Simulation summary

Crystal, System, Method, Remark, Result
single Ni adatom on Si(100)-(2×1):H (1 H per Si dimer atom), -, HSE06+D3(BJ)//r2SCAN+rVV10, "the same calculation in r2SCAN+rVV10 missed its lab check on metal adatoms; the adatom is metastable, as it's lower once it enters or rearranges the surface; it lies within the top layers, so is no ordinary adatom", "adatom adsorption energy E_ads (gas-phase atom as zero, negative if bound) -3.073 eV"
gas-phase reaction Co(hfac)2 → Co(hfac) + hfac, hfac: hexafluoroacetylacetonato, a collision-limit estimate on ωB97M(2)//PBE0-D3(BJ), not checked against measurements, log₁₀ of the upper-bound high-pressure-limit rate coefficient in s⁻¹ at 200 °C -26.7; log₁₀ of the upper-bound high-pressure-limit rate coefficient in s⁻¹ at 300 °C -18.3; log₁₀ of the upper-bound high-pressure-limit rate coefficient in s⁻¹ at 400 °C -12.4